Calculated properties

ωB97X-D3(BJ) run on gaseous InFI⁻, singlet, anion of: fluoroiodoindium finished: net Hirshfeld charge on the In atom = 0.02 e, net Hirshfeld charge on the F atom = -0.49 e, net Hirshfeld charge on the I atom = -0.53 e
ωB97X-D3(BJ) run on gaseous InMe(hfac)⁻, singlet, anion of: (hexafluoroacetylacetonato)(methyl)indium finished: net Hirshfeld charge on the In atom = 0.05 e, net Hirshfeld charge on the Me ligand = -0.37 e, Hirshfeld charge on the hexafluoroacetylacetonato ligand = -0.68 e
ωB97X-D3(BJ) run on gaseous InMe(OMe)2⁺, doublet, cation of: dimethoxo(methyl)indium finished: net Hirshfeld charge on the In atom = 0.86 e, net Hirshfeld charge on the Me ligand = 0.04 e, min. Hirshfeld charge, single OCH3 ligand = -0.17 e, maximum methoxo ligand charge (Hirshfeld) = 0.27 e, Hirshfeld atomic spin population of indium = 0.01, spin population on the CH₃ ligand from Hirshfeld analysis = 0.00
ωB97X-D3(BJ) run on gaseous InMe2(SiCl3)⁺, doublet, cation of: dimethyl(trichlorosilyl)indium finished: net Hirshfeld charge on the In atom = 0.69 e, sum of Hirshfeld atomic charges within each CH3 ligand = -0.02 e, Hirshfeld charge on the trichlorosilyl ligand = 0.36 e, Hirshfeld atomic spin population of indium = 0.18, Hirshfeld ρ_s per Me ligand = 0.04, Hirshfeld spin population on the trichlorosilyl ligand = 0.74